First-principles data

intermetallic Co3Cu2 (space group No. 8), zinc on the copper site (next to 10 Co and 2 Cu), substituted fraction x = 1/12; DFT-HSE06 (remark: doubtful: it includes the strain energy of another functional's geometry); substitution energy E_sub: -0.43 eV
cesium silver tin chloride CsAgSnCl6 (space group No. 149), (11-20) facet, t_film = 6.8 Å; DFT (LDA); E_vac − E_VBM: 6.72 eV
manganese vanadium selenide MnVSe3 (space group No. 6), neutral manganese vacancy, supercell size: 30 atoms; r2SCAN+rVV10 (remark: doubtful); largest local magnetic moment (spin contribution): 3.828 μ_B
monoclinic tungsten diphosphide, neutral tungsten self-interstitial, supercell size: 36 atoms; r2SCAN+SOC; average DOS within approximately ±0.4 eV of the Fermi level: 0.346 states/eV per atom
Al2AsBi (space group I-42d), (110) surface, 6.4 Å film; DFT-r2SCAN; electron affinity χ: 4.77 eV
indium gallium aluminum arsenide In3Ga2Al3As8 (space group No. 8), zinc on the gallium site (site 1 of 2), substituted fraction x = 1/6; OFR2; calculated largest energy gap near the Fermi level: 0.503 eV; calculated occupied-unoccupied gap: 0.000 eV
intermetallic SrPtAu11 (space group No. 2), palladium on the gold site (next to 11 Au, 1 Pt and 1 Sr), substituted fraction x = 1/22; DFT-HSE06; substitution energy E_sub: -0.23 eV
intermetallic ZrPd2Zn2, (100) surface slab, ~11 Å thick, indexed on the ordered crystal's axes, outermost Pd replaced by Au; DFT-PBEsol; average DOS within approximately ±0.2 eV of the Fermi level: 0.687 states/eV per atom
Ni2SiO4 (dinickel orthosilicate) (space group No. 227), carbon on the oxygen site, 12.5% C-doped; HLE17; calculated largest energy gap near the Fermi level: 0.914 eV; calculated occupied-unoccupied gap: 0.914 eV
fluorite-type nickel disilicide, titanium on the silicon site, substituted fraction x = 1/16; rev-vdW-DF2 (remark: doubtful: it includes the strain energy of another functional's geometry); substitution energy E_sub: -0.61 eV
intermetallic Sr5Ag2Zn (space group No. 69), potassium on the strontium site (9-fold site), substituted fraction x = 1/20; TM (remark: doubtful: it includes the strain energy of another functional's geometry); substitution energy E_sub: 0.72 eV
intermetallic ZnIr2Sn2 (0001) (space group No. 164), t_film = 11.0 Å; DFT-HSE06 (remark: doubtful: it includes the strain energy of another functional's geometry); surface energy per unit area: 0.82 J/m^2
cobalt zinc silicide Co2ZnSi (space group No. 225), (110) facet, t_film = 5.9 Å; vdW-DF3-opt2; calculated VBM–CBM gap: 0.00 eV
Fr2MgSeS (space group No. 46); PET-MAD-S 1.6 (machine-learned potential); Hill shear modulus: 5.93 GPa; Hill Young's modulus E_H: 16.33 GPa; max. Γ phonon freq. (computed cell): 357.4 1/cm; ΔH_mix relative to Fr2MgS2 (Ibam) and Fr2MgSe2 (Ibam): 1.417 meV/atom; Poisson's ratio (Voigt–Reuss–Hill average): 0.378; longitudinal sound velocity v_l (polycrystalline): 2.387 km/s
Cd2SSe (space group No. 156), neutral selenium vacancy (site 1 of 2), supercell size: 32 atoms; mBJ; calculated largest energy gap near the Fermi level: 1.711 eV; calculated occupied-unoccupied gap: 1.711 eV
sodium aluminum silicide NaAlSi (space group No. 129), (100) facet, t_film = 12.3 Å; WC; average DOS within approximately ±0.2 eV of the Fermi level: 0.110 states/eV per atom
barite (barium sulphate), cesium on the barium site, substituted fraction x = 1/8; DFT-HSE06; calculated largest energy gap near the Fermi level: 6.698 eV; calculated occupied-unoccupied gap: 1.106 eV; total spin magnetic moment of the cell: 1 μ_B; largest local magnetic moment (spin contribution): 0.476 μ_B
VTeSe4 (space group No. 12), nanosheet, layer count 1; HSEsol (remark: doubtful); calculated VBM–CBM gap: 0.32 eV
hafnium niobium silicide HfNb2Si2, (100) surface slab, ~10 Å thick, indexed on the ordered crystal's axes, outermost Nb replaced by Ti; vdW-DF-cx; net magnetic moment μ: 0.05 μ_B/atom
strontium silver gallium sulfide SrAg2GaS4 (space group No. 121), (100) facet, t_film = 6.7 Å; r2SCAN+D3(BJ); calculated VBM–CBM gap: 0.00 eV
double perovskite CaHe2ZrF6 (110), t_film = 9.0 Å; DFT-PBEsol; electron affinity χ: 3.35 eV
thallium copper nickel fluoride Tl2CuNiF6 (space group No. 123), lead on the thallium site, substituted fraction x = 1/6; DFT-PBEsol (remark: not the ground state); cell parameter a: 4.043 Å; unit-cell edge length c: 8.334 Å; avg. dopant–NN distance (12 neighbors): 2.753 Å; relative change in mean atomic volume: 1.038 %
platinum palladium phosphide PtPd5P (space group No. 123); PET-MAD-S 1.6 (machine-learned potential); mean atomic volume: 15.0 Å³ per atom
intermetallic Co3GaAl2 (110) (space group No. 123), t_film = 4.0 Å; DFT-PBEsol; average DOS within approximately ±0.2 eV of the Fermi level: 1.498 states/eV per atom; near-E_F spin polarization: -60.80 %; largest local magnetic moment (spin contribution): 0.741 μ_B
strontium manganese nitride Sr3MnN3 (space group No. 176), (0001) facet, t_film = 13.0 Å; PBEsol+DMFT; calculated VBM–CBM gap: 0.00 eV
intermetallic HfTiAl4 (space group No. 216), lead on the aluminum site, substituted fraction x = 1/32; r2SCAN+SOC (remark: doubtful); substitution energy E_sub: 2.55 eV
intermetallic RuPt5Pd4 (101) (space group No. 123), t_film = 10.8 Å; DFT-PBEsol; surface energy per unit area: 2.29 J/m^2
Zn2Al3InSi2N8 (space group C2); DFT-HSE06; mean atomic volume: 10.9 Å³ per atom
intermetallic Sc3IrGa3 (space group No. 12), neutral scandium vacancy (9-fold site), 42-atom simulation cell, with respect to the elemental phases; DFT-HSE06 (remark: doubtful: it includes the strain energy of another functional's geometry); energy of formation: 3.49 eV
TiNbNi2Zn2 (space group P-3m1); DFT-r2SCAN; mean atomic volume: 13.4 Å³ per atom
Ag7Al3 (space group Pm), Au substituting for Ag (site 3 of 7), 1 in 28; DFT-r2SCAN; cell parameter a: 4.041 Å; lattice constant b: 4.063 Å; unit-cell edge length c: 10.33 Å; avg. dopant–NN distance (12 neighbors): 2.885 Å; relative change in mean atomic volume: 0.000 %
In2Ga4As3Sb3 (space group No. 157), lead on the indium site, substituted fraction x = 1/6; PBEsol+D3(BJ) (remark: doubtful); total spin magnetic moment of the cell: 0.242 μ_B; largest local magnetic moment (spin contribution): 0.021 μ_B